DFT results

r2SCAN gives Al-site W in V2AlC (vanadium aluminum carbide) [P63/mmc] (remark: not checked against measurements) a W impurity formation energy, referenced to bulk W and bulk Al of 1.35 eV.
ωB97M(2) with measured sublimation enthalpies and rev-vdW-DF2's formation energy of the solid predicts that the reaction 3/2 ScCp2Cl(g) + 11/2 SiH2I2(g) → ScSi(s) + 1/2 ScCl3(g) + 2 SiHI3(g) + 5/2 SiI2(g) + 15/2 C2H2(g) + 9/2 H2(g) (remark: the same calculation in ωB97M-V missed its lab check) has an enthalpy change of the reaction at 298 K of 20.43 eV.
PBEsol gives a single Ti adatom at an A step (with a square microfacet) of Ag(111) (remark: the same calculation in r2SCAN+rVV10 missed its lab check on metal adatoms; the adatom is metastable, as it's lower once it enters or rearranges the surface) an adsorption energy at the step foot, relative to the free atom (negative = bound) of -4.009 eV.
r2SCAN + Landauer transport predicts that Zn solute at the Σ9 (221)[1-10] STGB in fcc Rh (Rh-site substitution, solute areal density 1.15 nm⁻²) (remark: this method missed its lab check on pure metals' clean boundaries; may not be converged) has an increase in resistance-area product over the clean boundary of 0.045 fΩ m², an areal resistance of 0.449 fΩ m², a 1 − T̄ (T̄ = mean electron transmission probability) of 50.4 % and a Landauer G/A of 1.121 ×10¹⁵ S/m².